Computed values

compound	space group	case	functional	remark	result
baddeleyite-type HfO₂	-	defect pair of Sc incorporated on the Hf sublattice and Ta incorporated on the Hf sublattice, lowest-energy configuration for each charge state	r2SCAN	not checked against measurements	defect relaxation volume for q = 0 -3.6 Å3; formation energy sensitivity to equibiaxial tensile strain in the (001) plane for the defect with charge 0, ∂E_form/∂ε 63 meV/%; slope of defect formation energy vs. axial tensile strain, uniaxial stress in the [100] direction, q = 0 17 meV/%
4H-SiC	P63mc	P on Si's site next to interstitial N, in its lowest form at each charge	HSE06	not checked against measurements	charge-state +1 relaxation volume, Fermi level pinned to the valence band edge 8.5 Å3; relaxation volume in charge state +1 with the Fermi level at the conduction band minimum 8.9 Å3; dE_f/dε_∥ ((001) biaxial strain, tension positive, charge state +1, E_F = E_VBM) -295 meV/%; dE_f/dε for uniaxial stress ∥ [100] (ε > 0 in tension, q = +1, E_F = E_VBM, min. over orientations) -187 meV/%; upper limit over orientations of the formation energy vs. tensile strain slope, uniaxial stress along [100], charge +1, Fermi energy at the valence band edge -1 meV/%